Calculated properties

spinel Ni₂GeO₄ was studied in the spin-polarised Bethe-Salpeter equation (on G0W0's levels from HSE06), where its energy of the lowest d-d exciton by the Bethe-Salpeter equation equals 0.94 eV.
spinel CoRh₂O₄ was studied in the spin-polarised Bethe-Salpeter equation (on G0W0's levels from HSE06), where its energy of the lowest d-d exciton by the Bethe-Salpeter equation equals 0.37 eV.